{"formula": "BaYCuTeSe2", "sg": "Cmcm", "xc": "HSE06 + spin-orbit coupling", "undoped a-axis Seebeck coefficient at 600 K [μV K⁻¹]": 29}
{"formula": "o-SiP2", "sg": "Pbam, No. 55", "xc": "r²SCAN + spin-orbit coupling", "intrinsic Seebeck coefficient at 600 K [μV K⁻¹]": -703}
{"formula": "Bi4Te3Se3", "sg": "R3m", "xc": "HSE06 + spin-orbit coupling", "intrinsic Seebeck coefficient at 600 K [μV K⁻¹]": 8, "intrinsic Seebeck coefficient at 900 K [μV K⁻¹]": -12}
{"formula": "vacancy-ordered double perovskite Cs2PdI6", "xc": "HSE06 + spin-orbit coupling", "intrinsic Seebeck coefficient at 300 K [μV K⁻¹]": -450, "intrinsic Seebeck coefficient at 600 K [μV K⁻¹]": -233, "intrinsic Seebeck coefficient at 900 K [μV K⁻¹]": -161}
{"formula": "SbAsSe3", "sg": "P21/m, No. 11", "xc": "r²SCAN + spin-orbit coupling", "remark": "The undoped crystal's own electrons and holes change the coefficient by 10 μV/K or more up to 10¹⁹ per cm³ at 600 K and up to 10²⁰ at 900 K, and the second set's often at heavier doping and lower temperature too. Those values, of which some even have their sign reversed, hang on the gap, and on giving electrons and holes the same relaxation time. r2SCAN usually makes a gap too narrow. HSE06 gives these bands a gap of 0.54 eV", "thermoelectric power of the undoped crystal along its second-best conducting axis at 300 K [μV K⁻¹]": -26}
{"formula": "K2Mg5Sn3 intermetallic", "sg": "I4/mmm, No. 139", "xc": "HSE06 + spin-orbit coupling", "intrinsic Seebeck coefficient along the c axis at 900 K [μV K⁻¹]": 3}
{"formula": "Cu3POSe3", "sg": "Cm, No. 8", "xc": "HSE06 + spin-orbit coupling", "undoped Seebeck coefficient along the third-best conducting direction at 600 K [μV K⁻¹]": 86}
{"formula": "half-Heusler VRuSb", "sg": "F-43m, No. 216", "xc": "HSE06 + spin-orbit coupling", "intrinsic Seebeck coefficient at 600 K [μV K⁻¹]": 44, "intrinsic Seebeck coefficient at 900 K [μV K⁻¹]": 77}
{"formula": "ordered Ge0.4375Si0.5625", "sg": "Pm, No. 6", "xc": "HSE06 + spin-orbit coupling", "Seebeck coefficient S of the undoped material in its most conductive direction at 900 K [μV K⁻¹]": 63}
{"formula": "Ge3As2Se6", "sg": "R-3m, No. 166", "xc": "HSE06 + spin-orbit coupling", "undoped a-axis Seebeck coefficient at 300 K [μV K⁻¹]": 22, "intrinsic Seebeck coefficient along the c axis at 300 K [μV K⁻¹]": -103, "intrinsic Seebeck coefficient along the c axis at 600 K [μV K⁻¹]": 173, "intrinsic Seebeck coefficient along the c axis at 900 K [μV K⁻¹]": 214}
{"formula": "HfZr2Se6 (hafnium zirconium selenide)", "sg": "P-3m1, No. 164", "xc": "r²SCAN + spin-orbit coupling", "remark": "The undoped crystal's own electrons and holes change the coefficient by 10 μV/K or more up to 10¹⁸ per cm³ at 600 K and up to 10¹⁹ at 900 K, and the second set's often at heavier doping and lower temperature too. Those values hang on the gap, and on giving electrons and holes the same relaxation time. r2SCAN usually makes a gap too narrow. HSE06 gives these bands a gap of 0.82 eV", "intrinsic Seebeck coefficient at 900 K [μV K⁻¹]": 4}
{"formula": "TiMo2Se4S2", "sg": "P3m1", "xc": "r²SCAN + spin-orbit coupling", "remark": "The undoped crystal's own electrons and holes change the coefficient by 10 μV/K or more up to 10²⁰ per cm³ at 300 K, up to 10²⁰ at 600 K and up to 10²¹ at 900 K, and the second set's often at heavier doping and lower temperature too. Those values, of which some even have their sign reversed, hang on the overlap, and on giving electrons and holes the same relaxation time. r2SCAN can close a real gap. HSE06 gives these bands a gap of 0.05 eV", "intrinsic Seebeck coefficient at 600 K [μV K⁻¹]": 3}
{"formula": "Ta3AlC2 (tantalum aluminum carbide)", "sg": "P63/mmc, No. 194", "xc": "r²SCAN + spin-orbit coupling", "remark": "The undoped crystal's own electrons and holes change the coefficient by 10 μV/K or more up to 10²⁰ per cm³ at 300 K, up to 10²¹ at 600 K and up to 10²¹ at 900 K, and the second set's often at heavier doping and lower temperature too. Those values, of which some even have their sign reversed, hang on the overlap, and on giving electrons and holes the same relaxation time. r2SCAN can close a real gap. HSE06 gives these bands no gap", "intrinsic Seebeck coefficient along the c axis at 300 K [μV K⁻¹]": 3, "intrinsic Seebeck coefficient along the c axis at 600 K [μV K⁻¹]": 0, "intrinsic Seebeck coefficient along the c axis at 900 K [μV K⁻¹]": -7}
{"formula": "Sr2GaGeP", "sg": "P21/m, No. 11", "xc": "r²SCAN + spin-orbit coupling", "remark": "The undoped crystal's own electrons and holes change the coefficient by 10 μV/K or more up to 10¹⁸ per cm³ at 300 K, up to 10¹⁹ at 600 K and up to 10²⁰ at 900 K, and the second set's often at heavier doping and lower temperature too. Those values hang on the gap, and on giving electrons and holes the same relaxation time. r2SCAN usually makes a gap too narrow. HSE06 gives these bands a gap of 0.39 eV", "undoped Seebeck coefficient along the third-best conducting direction at 300 K [μV K⁻¹]": -22}
{"formula": "Y3WB7", "sg": "Cmcm", "xc": "r²SCAN + spin-orbit coupling", "remark": "The undoped crystal's own electrons and holes change the coefficient by 10 μV/K or more up to 10²¹ per cm³ at 300 K, up to 10²¹ at 600 K and up to 10²¹ at 900 K, and the second set's often at heavier doping and lower temperature too. Those values, of which some even have their sign reversed, hang on the overlap, and on giving electrons and holes the same relaxation time. r2SCAN can close a real gap. HSE06 gives these bands no gap", "intrinsic Seebeck coefficient along the c axis at 600 K [μV K⁻¹]": -6}
{"formula": "SnAs4Se7", "sg": "P-3m1, No. 164", "xc": "r²SCAN + spin-orbit coupling", "remark": "The undoped crystal's own electrons and holes change the coefficient by 10 μV/K or more up to 10¹⁸ per cm³ at 300 K, up to 10¹⁹ at 600 K and up to 10²⁰ at 900 K, and the second set's often at heavier doping and lower temperature too. Those values, of which some even have their sign reversed, hang on the gap, and on giving electrons and holes the same relaxation time. r2SCAN usually makes a gap too narrow. HSE06 gives these bands a gap of 0.42 eV", "intrinsic Seebeck coefficient at 900 K [μV K⁻¹]": -57}
{"formula": "HgGeSe", "sg": "C2/m, No. 12", "xc": "HSE06 + spin-orbit coupling", "thermoelectric power of the undoped crystal along its second-best conducting axis at 600 K [μV K⁻¹]": -2}
{"formula": "Ti2FePtSb2 (titanium iron platinum antimonide)", "sg": "I-42d, No. 122", "xc": "HSE06 + spin-orbit coupling", "undoped a-axis Seebeck coefficient at 900 K [μV K⁻¹]": 254, "intrinsic Seebeck coefficient along the c axis at 900 K [μV K⁻¹]": 222}
{"formula": "AgSnSeF", "sg": "P4/nmm, No. 129", "xc": "r²SCAN + spin-orbit coupling", "remark": "The undoped crystal's own electrons and holes change the coefficient by 10 μV/K or more up to 10¹⁸ per cm³ at 900 K, and the second set's often at heavier doping and lower temperature too. Those values hang on the gap, and on giving electrons and holes the same relaxation time. r2SCAN usually makes a gap too narrow. HSE06 gives these bands a gap of 1.60 eV", "undoped a-axis Seebeck coefficient at 900 K [μV K⁻¹]": 4}
{"formula": "Bi3InTe6 (bismuth indium telluride)", "sg": "R3m, No. 160", "xc": "HSE06 + spin-orbit coupling", "intrinsic Seebeck coefficient at 900 K [μV K⁻¹]": -54}
{"formula": "AgBiSnS3 (silver bismuth tin sulfide)", "sg": "P21/m, No. 11", "xc": "r²SCAN + spin-orbit coupling", "remark": "The undoped crystal's own electrons and holes change the coefficient by 10 μV/K or more up to 10¹⁸ per cm³ at 900 K, and the second set's often at heavier doping and lower temperature too. Those values hang on the gap, and on giving electrons and holes the same relaxation time. r2SCAN usually makes a gap too narrow. HSE06 gives these bands a gap of 1.23 eV", "undoped Seebeck coefficient along the third-best conducting direction at 600 K [μV K⁻¹]": -12}
{"formula": "ordered Sn0.5Si0.5Se2", "sg": "P-42c, No. 112", "xc": "HSE06 + spin-orbit coupling", "undoped a-axis Seebeck coefficient at 600 K [μV K⁻¹]": -890, "intrinsic Seebeck coefficient along the c axis at 600 K [μV K⁻¹]": -821}
{"formula": "AgRhGeS4", "sg": "Imma, No. 74", "xc": "HSE06 + spin-orbit coupling", "undoped a-axis Seebeck coefficient at 900 K [μV K⁻¹]": -499, "Seebeck coefficient along b at zero doping and T = 900 K [μV K⁻¹]": -440, "intrinsic Seebeck coefficient along the c axis at 900 K [μV K⁻¹]": -341}
{"formula": "Cu2MgSnSe4 (copper magnesium tin selenide)", "sg": "I-42m, No. 121", "xc": "HSE06 + spin-orbit coupling", "undoped a-axis Seebeck coefficient at 600 K [μV K⁻¹]": -494, "undoped a-axis Seebeck coefficient at 900 K [μV K⁻¹]": -308, "intrinsic Seebeck coefficient along the c axis at 600 K [μV K⁻¹]": -535, "intrinsic Seebeck coefficient along the c axis at 900 K [μV K⁻¹]": -343}